DFT results

crystal & space group & case & functional & remark & result \\
\hline
α-cristobalite SiO$_{2}$(101) at a hydroxyl coverage of 4.9 nm⁻² (one OH per silanol Si) & - & reaction O-SiH2I* + O → O-SiHI* + OH (hydrogen abstraction by a radical; following O-H* + SiH2I2 → O-SiH2I* + HI; the grafted Si is bonded to one O of the surface), 1.63 nm² cell & RPBE//r2SCAN+rVV10 & not checked against measurements; a spin crossing wasn't calculated; a structure isn't fully relaxed; no saddle was found & overall barrier (largest rise from any state to a later one, desorption included) 0.28 eV \\
α-Al2O3 & R-3c & C on Al's site next to La on Al's site, charge +2, spin 1/2, about C1 symmetry, nucleus: Al with 6 O at 1.84 to 1.97 Å, 3.75 Å from the atom with the most spin & r2SCAN on HSE06 geometries & the isotropic part lacks core polarization & isotropic ²⁷Al hyperfine coupling a 12.0 MHz; axial ²⁷Al hyperfine coupling b (A∥ = a + 2b) 4.46 MHz \\
V_O near the m-ZrO$_{2}$(001)/a-SiO$_{2}$ interface & - & 4.6 Å into the amorphous SiO2 from interface 2, at a site bonded to 2 Si & HISS & one site in one model; a metastable level in HSE06; not converged with the cell's size; the same calculation in HSE06 missed its lab check & transition level above valence band of monoclinic ZrO2 (+2/+1) 3.70 eV \\
N vacancy near the Si$_{3}$N$_{4}$/polar-GaN interfaces & - & 1.5 Å into the amorphous Si3N4 from interface 1, the Ga face, (0001), of GaN against Si3N4 & TASK & one site in one model; the defect moves or rebonds away from this site; the same calculation in HSE06 missed its lab check & transition level above valence band of GaN (+1/-1) 1.70 eV \\
monoclinic hafnium oxide & - & hydrogen interstitial paired with substitutional barium on the hafnium site ($\mathrm{H_{i}}$–$\mathrm{Ba_{Hf}}$), charge 0, spin 1/2, about C1 symmetry, nucleus: Ba with 8 O at 2.39 to 3.22 Å and 1 H at 2.95 Å, part of the defect, 4.43 Å from the atom with the most spin & r2SCAN on HSE06 geometries & this charge is never the stable one; the isotropic part lacks core polarization & isotropic ¹³⁷Ba hyperfine coupling a 93.4 MHz; axial ¹³⁷Ba hyperfine coupling b (A∥ = a + 2b) 29.4 MHz \\
bimolecular gas-phase exchange NbF$_{5}$ + Ga(CH$_{3}$)$_{3}$ → Nb(CH$_{3}$)F$_{4}$ + Ga(CH$_{3}$)$_{2}$F & - & - & PBE0-D3(BJ)//ωB97X-D3(BJ) & not checked against measurements & reaction enthalpy at 298 K 27.6 kJ/mol \\
α-quartz germanium dioxide & P3$_{1}$21, trigonal & beryllium interstitial ($\mathrm{Be_{i}}$), in the lowest form on its migration path & HSE06 & not checked against measurements & lowest principal value of the elastic dipole (positive if it expands the crystal) (charge +2, Fermi level at the valence band top) -3.8 eV; middle principal value of the elastic dipole (positive if it expands the crystal) (charge +2, Fermi level at the valence band top) 0.2 eV; highest principal value of the elastic dipole (positive if it expands the crystal) (charge +2, Fermi level at the valence band top) 1.3 eV \\
CH$_{3}$CH(CH$_{3}$)OH adsorbed on Ru(0001) precovered with 0.6 cymene per nm² & - & 1.59 nm² cell, cymene: p-cymene & r2SCAN+rVV10//rev-vdW-DF2 & the same calculation in rev-vdW-DF2 missed its lab check on clean surfaces; the clean surface's cell may differ in width & change in adsorption energy from the clean surface (positive if weaker) 0.07 eV \\
tetragonal molybdenum disilicide & I4/mmm, tetragonal & vacancy-assisted rhodium migration, starting from Rh on Si's site and a vacancy of Si, whose lowest pair has Rh moved to Mo's site & RPBE on r2SCAN geometries & not checked against measurements; may not be converged with the cell's size; the host rearranges differently round the pair and the lone vacancy & solute-vacancy binding energy (positive if they attract) 0.81 eV \\
zinc-blende ZnS & F-43m & interstitial Ta & HSE06 & a lower state may be missing; spin-orbit coupling matters here, and is left out; less sure for a partly filled d or f shell; the host's gap may be too narrow; this method missed its lab check & transition level above valence band (+3/+2) 0.70 eV; transition level below conduction band (+3/+2) 2.68 eV; transition level above valence band (+2/+1) 2.35 eV; transition level below conduction band (+2/+1) 1.03 eV; transition level above valence band (+1/-1) 3.14 eV; transition level below conduction band (+1/-1) 0.24 eV \\
substitution of Si by Cl at the coincidence interface formed by the Si-terminated (111) surface of NiSi$_{2}$ and the Ta-terminated (0001) surface of WC-type TaN & - & substituting on the most compressed Si site, one solute atom per 0.88 nm², matched at 7:12 surface cells, rotated by 10.9°, TaN strained by -1% and -1% & r2SCAN & not checked against measurements; an idealized interface, with no sites tried inside the TaN; the solute relaxes over 1 Å off that site & segregation energy from a substitutional site in bulk NiSi2 (negative if bound) -0.54 eV \\
diamond (carbon) & - & substitutional oxygen impurity paired with a substitutional germanium impurity (OC–GeC), charge -2, Cs symmetry, further mode above the host's phonon bands: the only one, largest on a C with 4 C as neighbours & r2SCAN & - & harmonic wavenumber 1390 cm-1 \\
(2×1)-reconstructed Si(100) surface with each dimer atom capped by a single H & - & band of the rock of CH3 bonded to C (mixed with the skeletal bend at C bonded to two C and O; 8 modes per cell) at the reacting site after the step Si-H* + Ir(acac)3 → Si-Ir(acac)2* + Hacac, 1.2 nm² cell & r2SCAN+rVV10 & not checked against measurements; the product may have lower forms & infrared intensity (per cell, field normal to the surface) 11 km/mol \\
homogeneous gas-phase protolytic reaction between WO(NH$_{2}$)$_{3}$F and NH$_{3}$ producing WO(NH$_{2}$)$_{4}$ and HF & - & - & ωB97M-V//ωB97X-D3(BJ) & - & Eckart tunneling factor at the highest transition state (100 °C) 1; Eckart tunneling factor at the highest transition state (200 °C) 1; Eckart tunneling factor at the highest transition state (300 °C) 1; Eckart tunneling factor at the highest transition state (400 °C) 1 \\
atomic hydrogen incorporated interstitially just below the (100)-oriented Rh surface & - & the most weakly bound atom of an adsorbed layer of 15.5 H atoms/nm² (9 per cell), with the others left on the surface, most stable site up to 2.15 Å deep & RPBE on rescaled rev-vdW-DF2 geometries & the same calculation in rev-vdW-DF2 missed its lab check on pure metals & energy relative to H on the surface 0.58 eV \\
diffusion of the pair of substitutional Cu and a vacancy on Ru sites in bulk CsCl-type RuAl & - & - & PBEsol & not checked against measurements & migration barrier 2.35 eV \\